Computed values

According to r2SCAN on HSE06 geometries, the C-Be pair (C_N–Be_B) in BN (boron nitride) (F-43m) (charge -1, spin 1/2, about C3v symmetry, nucleus: B with 4 N at 1.53 to 1.58 Å, 4.08 Å from the atom with the most spin, mean of 3 alike) (remark: in a test radical the isotropic part was over 25% off the all-electron value) has an isotropic ¹¹B hyperfine coupling a of 3.83 MHz and an axial ¹¹B hyperfine coupling b (A∥ = a + 2b) of 1.01 MHz.